DFT results

compound & case & functional & remark & overall charge on the molecule by Bader partitioning [e] & intramolecular bond length [angstrom] & displacement of the most displaced atom of the amorphous host [angstrom] & glass strain energy [eV] \\
\hline
amorphous SiO2 of low density & one HF molecule, at one cell's lowest site, centred 2.63 Å from the nearest atom of the undisturbed glass, closest contact H to O 1.71 Å, at rest & r2SCAN+rVV10 & the glass is a bond-switching model & -0.03 & 0.948 & 0.04 & 0.04 \\